Simulation summary

Task: estimate the r2SCAN result for Pr2Ni3Rh [R-3m, no. 166].
Answer: ΔEf -0.35 eV atom⁻¹

Task: estimate the r2SCAN, averaged at 300 K, over all directions result for CaBi4O9 [P2/c, no. 13].
Answer: average hole effective mass 2.66 m₀

Task: estimate the LDA result for K3In4Bi4 [I4/mmm, no. 139].
Answer: net magnetization 0.00 μB/atom

Experiment gives Fe2TiO5 (C2/c) a density of 4.81 g/cm³ (monoclinic, V3O5 type, single crystal, directly measured density, not X-ray).
Task: estimate the r2SCAN result for Fe2TiO5 [C2/c, no. 15].
Answer: density 4.81 g/cm^3, energy relative to competing phases 35 meV atom⁻¹ and E_coh 5.78 eV atom⁻¹

Task: estimate the Boltzmann equation in r2SCAN result for melilite-type Ca2BeSi2O7.
Answer: coherence fraction κC/(κP + κC) at 300 K from r2SCAN BTE calculations 18.83 %, r2SCAN Boltzmann-transport lattice thermal conductivity anisotropy (highest/lowest direction) at 300 K 1.42, r2SCAN phonon thermal conductivity κph in the direction of poorest heat conduction at 300 K 2.74 W/mK, mean relative phonon linewidth at 300 K (BTE, r2SCAN) 2.54 % and average lattice thermal conductivity at 300 K from the Boltzmann transport equation with r2SCAN 3.51 W/mK

Task: estimate the r2SCAN result for Cu3Sb [Fm-3m].
Answer: density 8.84 g/cm^3, energy relative to competing phases 210 meV atom⁻¹, E_coh 3.35 eV atom⁻¹ and electronic DOS g(EF) 0.26 per eV per atom

Task: estimate the r2SCAN's bands fitted to HSE06's (with spin-orbit coupling) result for AgZn3InS5 [P1, no. 1].
Answer: electronic band gap used (HSE06 hybrid functional, spin-orbit effects included) 2.41 eV

Task: estimate the r2SCAN+rVV10 result for Li5YS4 [C2/m].
Answer: net magnetization 0.00 μB/atom

Task: estimate the HSE06 result for BaGaIO6 [P312, no. 149].
Answer: ΔEf -1.47 eV atom⁻¹

Task: estimate the r2SCAN result for fluorite EuF2.
Answer: computed band-gap energy 0.05 eV

Q: What does r2SCAN give for Ti2TaGe2(221) surface [P4/mbm, no. 127]?
A: The surface formation energy is 1.99 J/m².

Task: estimate the r2SCAN+rVV10 result for RbBaTaS4 [Pnma].
Answer: density 4.33 g/cm^3, energy relative to competing phases -28 meV atom⁻¹ and E_coh 5.12 eV atom⁻¹

Q: What does r2SCAN+rVV10 give for BaSnS3 [Pnma, no. 62]?
A: The lattice thermal conductivity along the a axis at 300 K from the Boltzmann transport equation with r2SCAN is 2.12 W/mK, the component of the lattice thermal conductivity tensor along b at 300 K (DFT-r2SCAN, BTE) is 3.84 W/mK, the κL along c at 300 K (r2SCAN-BTE) is 2.29 W/mK, the thermal-conductivity-weighted median phonon mean free path at 300 K from r2SCAN BTE calculations is 33.7 nm, the κL (avg., isotopically pure, 300 K, r2SCAN-BTE) is 2.78 W/mK and the 4ph scattering rate Γ_4ph normalised by the total rate for heat-carrying modes at 300 K (BTE with r2SCAN force constants) is 5.0 %.

Q: What does HSE06 give for KHo2CuSe4 [Cmcm]?
A: The κL along the highest-κL direction (BTE, HSE06, 300 K) is 2.57 W/mK.

Task: estimate the the Bethe-Salpeter equation (on r2SCAN's bands) result for CaSeO4 [I41/a].
Answer: Bethe-Salpeter binding energy Eb of the first singlet exciton 1.482 eV, ΔEST 535.3 meV, oscillator strength of the first bright exciton along its strongest polarization direction 0.6 per nm³, total oscillator strength of the lowest bright exciton 0.38 per nm³, energy of the first non-dark singlet exciton relative to the lowest singlet 145 meV and splitting between the lowest singlet and the lowest bright exciton 145 meV

Q: What does r2SCAN give for CsAg5S3 [Pmma]?
A: The density is 5.91 g/cm^3, the energy relative to competing phases is 22 meV atom⁻¹ and the E_coh is 3.03 eV atom⁻¹.

Task: estimate the r2SCAN result for Pd5Au3 [C222, no. 21].
Answer: mean atomic volume 15.9 Å3/atom

Q: What does r2SCAN+rVV10, harmonic give for Ga4SbAs3 [P-43m]?
A: The r2SCAN+vdW rms vibrational amplitude of Sb per Cartesian direction at 298 K is 0.0886 Å.

Task: estimate the r2SCAN+rVV10 result for Y3CuGeSe7 [P63, no. 173].
Answer: net magnetization 0.00 μB/atom

Task: estimate the PBEsol result for Zr5CSb3 [P63/mcm].
Answer: phonon contribution to the resistivity at T = 300 K along the best-conducting axis 73.69 μΩ cm, resistivity anisotropy ρ_max/ρ_min 2.50, phonon-limited electrical resistivity at 77 K from the Ziman formula 17.66 μΩ cm, phonon-limited (1/ρ)(dρ/dT) at T = 300 K 0.381 % per K, Drude relaxation time at 300 K 7.2 fs and plasma frequency (PBEsol) 2.35 eV

Task: estimate the r2SCAN, from the optical spectrum result for keithconnite (Pd20Te7).
Answer: ħω_p (Drude) 2.30 eV

Task: estimate the r2SCAN result for Gd3ScO6 [Ia-3, no. 206].
Answer: mean atomic volume 14.7 Å3/atom

Task: estimate the r2SCAN+U result for Ni4B2S6O25 [P-3, no. 147].
Answer: rigidity modulus 49 GPa and Young's modulus E 120 GPa

Q: What does r2SCAN give for ZnMnF6 [R-3, no. 148]?
A: The ΔEf is -2.66 eV atom⁻¹.